Computed values

## Rh(cyclo[CCHCHCHCH])(C2H4)2 adsorbed on Al/Rh-terminated RhAl(110)
rev-vdW-DF2 results
nearest surface Al distance from adsorbate Rh: 2.43 Å
minimum Rh(ads)-Rh(surf) bond distance: 2.86 Å
nearest surface Al distance from adsorbate C: 2.14 Å
nearest surface Rh distance from adsorbate C: 2.38 Å
longest intra-adsorbate Rh-C bond length: 2.26 Å
longest C-C bond length in the adsorbate: 1.45 Å